Calculated properties

DFT (PBEsol) predicts that trigonal TiScB2Cl2 (space group No. 156) has a crystallographic density Dx of 3.51 g/cm3 and a D(EF) of 0.31 per eV per atom.